unsupported (110) nanosheet comprising 6 cationic layers of t-Hf0.5Zr0.5O2 (P42/nmc), indexed on a 3.6 × 3.6 × 5.2 Å cell, Hf and Zr in alternate planes, with 1 × (3 O replaced by 2 N) on each face per 26 Å² cell by PBEsol on r2SCAN+rVV10 geometries (remark: not checked against measurements; it may have no barrier to the lower form; only metastable) → surface energy (mean of both faces, relative to the crystal and free NH3 and H2O at 0 K) 4.63 J/m2, abs. face-to-face vacuum-level offset 1.54 eV